| crystal | space group | functional | computed band gap Eg [eV] |
|---|---|---|---|
| ordered Hf₀.₈₇₅Zr₀.₁₂₅O₂ | No. 119 | an optimally tuned hybrid with spin-orbit coupling | 6.9 |
| Mg₈NiSc₁₅O₃₂ | No. 12 | PBE0 | 3.3 |
| Mg4ZnO5 | C2/m | G0W0 with spin-orbit coupling | 6.5 |
| Mg(SH)Cl | No. 186 | hybrid DFT (HSE06) | 4.8 |